B1-phase Al₀.₇₅Sc₀.₂₅N with In occupying 2.08% of cation sites, zero stress, one Al₃₅Sc₁₂InN₄₈ special quasirandom structure (SQS) by r2SCAN (remark: the same calculation in r2SCAN+rVV10 missed its lab check) → energy relative to the wurtzite-type (B4) structure 219.8 meV per formula unit
NaCl-type AlN with hafnium substituting for 4.17% of the cations and carbon for 4.17% of the anions, zero stress, one Al₄₆Hf₂C₂N₄₆ special quasirandom structure (SQS) by r2SCAN (remark: the same calculation in r2SCAN+rVV10 missed its lab check) → energy relative to the wurtzite-type (B4) structure 343.5 meV per formula unit